{"compound": "the aqueous equilibrium [Ga(C6H5O2)(H2O)4]²⁺ ⇌ [Ga(C6H4O2)(H2O)4]⁺ + H⁺", "system": "ligand, in any protonation state: catecholate", "method": "ωB97M-V/SMD//B3LYP-D4 with no outer waters and a literature proton hydration energy", "remark": "this method missed its lab check; the method's mean absolute error on like measurements is 4.1 log units", "pK_a at 25 °C": -5.8, "standard Gibbs free energy of reaction at 25 °C [kJ/mol]": -33.1}
{"compound": "clean copper (111) surface", "system": "HfCl4 adsorbed on a full inhibitor layer of diethyl sulfide (bound by Et2S → C4H9S* + ½ H2; 2.7 per nm²), cell footprint 1.48 nm², gas pressure set to 10 Pa", "method": "transition-state theory on r²SCAN+rVV10", "remark": "not checked against measurements; the inhibitors move aside, over an unknown barrier; with estimated vibrations", "log10 θeq of the intact molecule at 250 °C, neglecting reactions": -2.6}
{"compound": "GaN(0001) surface with 3/4 of the topmost Ga atoms terminated by OH and the remaining 1/4 by H₂O", "system": "Mo atom (in ClMoO2; bonded to 2 O and Cl, and to 3 O of the surface) of the adsorbed product of the step O-H* + MoO2Cl2 → O-MoO2Cl* + HCl, surface coverage 0.95 nm⁻²", "method": "r²SCAN on r²SCAN+rVV10 geometries", "remark": "the slab has an unscreened polarization field; the surface is metastable, as it has a lower form; the product may have lower forms", "Mo Bader charge (ground state) [e]": 2.65}
{"compound": "isolated system of one neutral krypton atom and one neutral barium atom", "system": "lowest potential curve found, separated-atom asymptote set to zero", "method": "scalar-relativistic r²SCAN", "remark": "not checked against measurements", "interatomic potential energy U(r) at r = 1.4 Å [eV]": 66.36, "interatomic potential energy U(r) at r = 1.5 Å [eV]": 48.17, "interatomic potential energy U(r) at r = 1.6 Å [eV]": 35.00, "interatomic potential energy U(r) at r = 1.8 Å [eV]": 18.32, "interatomic potential energy U(r) at r = 2 Å [eV]": 9.616, "interatomic potential energy U(r) at r = 2.2 Å [eV]": 4.995}
{"compound": "SiHCl₃/RuSi(110) (CsCl-type, Ru/Si-terminated)", "method": "rev-vdW-DF2", "remark": "some starts fell apart, so it may be short-lived", "shortest Cl-Ru distance (adsorbate Cl, surface Ru) [Å]": 2.81, "d_max(Cl-Si) within the adsorbate [Å]": 2.07, "length of the Si–H bond in the adsorbed state [Å]": 1.48}
{"compound": "rutile GeO₂", "system": "substitutional Ta impurity at the Ge site (Ta_Ge), Δμi = 0 for all elements, relative to the elemental phases", "method": "HSE06 hybrid DFT", "remark": "a hybrid suits this metal reservoir poorly; not checked against measurements", "energy of defect formation with the Fermi level at the gap centre [eV]": -3.89, "thermodynamically stable charge state at EF = E_VBM + Eg/2 [e]": 1, "defect formation energy at the valence band maximum (q = +1) [eV]": -5.79, "defect formation energy at the valence band maximum (q = 0) [eV]": -2.15}
{"compound": "gas-phase negative ion formation via e⁻ + FeOBr → FeO⁻ + Br", "method": "ωB97M-V//ωB97X-D3(BJ)", "remark": "not checked against measurements; unsure, as CCSD(T) disagrees; spin-contaminated", "0 K thermochemical threshold energy [eV]": 1.72}
{"compound": "AuCu3-type YSn3", "space_group": "Pm-3m", "system": "r2SCAN structure", "method": "HSE06 hybrid DFT", "mean Fermi velocity vF [×10⁵ m/s]": 11.7}
{"compound": "h-BN-like ZnO with 8.33% Ca substitution on the cation sublattice, layers constrained to be planar", "system": "relaxed lattice parameters and positions (zero stress), one Zn₄₄Ca₄O₄₈ SQS, no configurational averaging", "method": "DFT (PBEsol)", "remark": "not checked against measurements", "a [Å]": 3.452, "c lattice parameter [Å]": 4.507}
{"compound": "a-InGaZnO₄ (cooling rate 3 K/ps)", "system": "metal with a share of the trapped electrons at an O vacancy holding one H (charge -1; with two electrons trapped on metals)", "method": "LAK ΔSCF on r²SCAN geometries", "remark": "not checked against measurements; a learned potential made the glass; some sites may ionize in a larger cell; some sites include a lasting rearrangement of the glass; most sites are probably less stable than at charge +1", "1σ spread of the In 3d core-level binding-energy shift over 16 sites where that atom is In [eV]": 0.20}
{"compound": "gas-phase dissociative electron attachment e⁻ + PCl2(SMe) → PCl(SMe) + Cl⁻", "method": "r²SCAN-D4//ωB97X-D3(BJ)", "remark": "not checked against measurements", "0 K thermochemical threshold energy [eV]": -0.31}
{"compound": "a-In–Ga–Zn–O with cation ratio In:Ga:Zn = 3:1:1", "system": "In atom (neighbours O at 2.08, 2.12, 2.17, 2.17 and 2.18 Å; nearest metal In at 3.24 Å; 2.22 Å from the defect) at an O vacancy (charge +2; the missing O was bonded to 2 In and 1 Ga; nearest metals Ga at 1.9 Å, In at 2.2 Å, In at 2.2 Å, In at 3.4 Å and In at 3.8 Å)", "method": "r2SCAN meta-GGA", "remark": "such values missed their lab check, which had only other elements; a learned potential made the glass; includes a lasting rearrangement of the glass", "quadrupole coupling constant C_Q of ¹¹⁵In [MHz]": -117, "EFG asymmetry parameter η": 0.44}
{"compound": "a 5-atom Ru cluster on β-Si3N4(10-10) with 4.5 NH2 and 4.5 NH per nm²", "system": "lowest form found, unreacted with the surface", "method": "r²SCAN+rVV10", "remark": "this method missed its lab check; may include a change of the surface itself; an atom lies within the surface; rests on an intact structure that is metastable against reacting with the surface", "Eb = [n E_adatom/slab − E_cluster/slab − (n − 1) E_slab]/n [eV]": 2.32, "single-atom removal energy, referenced to an isolated adatom on the surface [eV]": 3.22, "energy per atom relative to the bulk metal [eV]": 2.88, "per-atom atomisation energy of the adsorbed cluster into gas-phase atoms, leaving the clean slab [eV]": 3.79, "splitting energy into 3-atom + 2-atom adsorbed clusters [eV]": 4.40}
{"compound": "gaseous GeCl3(dmae)⁺", "system": "doublet, rearranged, cation of: trichloro(2-dimethylaminoethoxy)germane", "method": "ωB97X-D3(BJ)", "E_ZPE [eV]": 4.053}
{"compound": "rhombohedral HfNi₃", "space_group": "R3̄m, no. 166", "system": "r2SCAN lattice parameters and atomic positions", "method": "LAK + Boltzmann transport with a constant relaxation time", "remark": "the same calculation in r2SCAN missed its lab check on Hall coefficients for a constant mean free path; the mean Hall coefficient's sign depends on the scattering that is assumed; so anisotropic that a polycrystal's value can lie far from the mean", "low-field ordinary Hall constant at 295 K for a field applied along the a direction (positive if hole-like) [×10⁻¹⁰ m³/C]": 11.0, "low-field ordinary Hall coeff. (295 K, B ∥ c, n-type negative) [×10⁻¹⁰ m³/C]": 50.0, "orientationally averaged weak-field ordinary Hall coefficient at 295 K [×10⁻¹⁰ m³/C]": 24.0}
{"compound": "alpha-quartz O₂Si", "space_group": "P3₂21, no. 154", "system": "P–N complex (P_Si–N_O), charge +1, spin 1/2, about C1 symmetry, nucleus: O with 2 Si at 1.60 to 1.62 Å, 2.7 Å from the atom with the most spin", "method": "HSE06 hybrid DFT", "principal component of A(¹⁷O) with the smallest absolute value [MHz]": 0.96, "intermediate-magnitude principal value of the ¹⁷O hyperfine tensor [MHz]": 1.35, "largest-magnitude principal value of the ¹⁷O hyperfine tensor [MHz]": -6.69, "core contribution to the ¹⁷O Fermi contact term [MHz]": 1.97}
{"compound": "Ti-O bond breaking by F⁻(aq) in TiO₂ modeled as a Ti(OH)₂F-OTi(OH)₃ cluster", "system": "3 extra explicit H2O, [etchant] = 1 M, incoming ligand coordinates to the metal first", "method": "LC-ωPBE-D3(BJ)/SMD//B3LYP-D4", "remark": "this method missed its lab check; includes the metal's uptake of water; the metal may hold too few waters; forms with a further bridge, which can be much lower, were left out", "relative Gibbs energy of the post-reaction complex (25 °C, separated reactants as zero) [kJ/mol]": 5.1}
{"compound": "bare monoclinic ZrO2(-111)", "system": "ordered monolayer of the thiol C18H38S (R-SH → RS* + H*, R = octadecyl, H* on a surface anion), 2.25 molecules per nm², 1 per cell", "method": "optB88-vdW on rev-vdW-DF2 geometries", "remark": "this kind of calculation missed its lab check; such changes were mostly too negative", "ΔWF upon coating (vacuum-level offset, band bending not included) [eV]": -0.70}
{"compound": "gaseous InMe(OSiMe3)⁻", "system": "singlet, anion of: methyl(trimethylsiloxo)indium", "method": "ωB97X-D3(BJ)", "Hirshfeld charge q(In) [e]": -0.01, "Hirshfeld (stockholder) charge of the coordinated methyl group [e]": -0.39, "Hirshfeld charge on the trimethylsiloxo ligand [e]": -0.60}
{"compound": "polar o-phase (Pca21) HfO₂ (010) film with 6 layers of metal ions and vacuum on both sides", "system": "polar direction c, surface excess of 1 O per 26 Å² on each side, as peroxo species", "method": "HSE06 on r²SCAN+rVV10 geometries", "remark": "not checked against measurements; the k-mesh can miss a band edge", "Eea relative to the bulk conduction-band edge (mean of both sides) [eV]": 2.41}
{"compound": "HF-assisted Si(NH₂)₃-NH₂ + H2O reaction (aqueous Si–N cleavage, silicon nitride cluster model)", "system": "3 additional explicit water molecules, 1 M etchant, associative mechanism", "method": "ωB97M-V/SMD//B3LYP-D4", "remark": "this method missed its lab check; the change with temperature is unreliable; ωB97M-V's Si-N barriers are far below those from measured etch rates", "free energy of activation ΔG_act (80 °C, max. rise from reactants or any prior minimum, even off-path) [kJ/mol]": 59.7, "lg(k/s⁻¹) per bond from Eyring theory at 80 °C and c(etchant) = 1 mol/L": 4.0}
{"compound": "a-In–Ga–Zn–O with cation ratio In:Ga:Zn = 5:1:3", "system": "O atom (bonded to 2 In, 1 Ga and 1 Zn; 2.50 Å from the defect) at interstitial H (charge -1; as H on metal; nearest metals Zn at 1.7 Å, Ga at 1.7 Å, Zn at 2.8 Å, Zn at 2.9 Å and Ga at 3.1 Å)", "method": "r2SCAN meta-GGA", "remark": "such values missed their lab check; a learned potential made the glass; usually not the lowest form at this charge; includes a lasting rearrangement of the glass", "¹⁷O quadrupole coupling C_Q (eQV_zz/h) [MHz]": -2.62, "EFG asymmetry parameter η": 0.58}
{"compound": "hydroxyl-terminated α-Al₂O₃(0001) at a bridging OH coverage of 15.3 nm⁻²", "system": "O atom (in a molecule with no bond to the surface; bonded to H and C; accepting 2 H bonds from O, donating an H bond to O) of intact adsorbed iPrOH, surface coverage 0.73 nm⁻²", "method": "HSE06 ΔSCF on r²SCAN+rVV10 geometries", "EB(O 1s) (adsorbate-free surface E_vac = 0, calibrated to one experimental line) [eV]": 536.52, "EB(O 1s) − EB(substrate O 1s) [eV]": 2.37}
{"compound": "gaseous ZrF4(PMe3)", "system": "name: tetrafluoro(trimethylphosphine)zirconium", "method": "binary-encounter-Bethe (BEB) theory on Hartree-Fock orbitals with an ωB97M-V threshold", "remark": "not checked against measurements; Hartree-Fock's electronic state may differ from DFT's", "⟨σ_ion v⟩ for Maxwellian electrons at kT_e = 2 eV [m³/s]": 1.9e-16, "⟨σ_ion v⟩ for Maxwellian electrons at kT_e = 3 eV [m³/s]": 1.7e-15, "⟨σ_ion v⟩ for Maxwellian electrons at kT_e = 5 eV [m³/s]": 1.4e-14, "⟨σ_ion v⟩ for Maxwellian electrons at kT_e = 10 eV [m³/s]": 9.2e-14}